When the Sb_S defect (site 4 of 4) in 8H-zinc sulphide (4.17% Sb substitution) is calculated with LDA (remark: doubtful: the moment doesn't fit the electron count, so bands are partly filled on this k-mesh), the net spin moment of the cell is 0.750 μB and the largest spin moment on one atom is 0.310 μB. We ran PET-MAD-S 1.6 (machine-learned potential) on Cd2Ga3InS8 (#5) and found that its transverse speed of sound in a polycrystal is 2.207 km/s and its elastic Debye temperature is 254.6 K.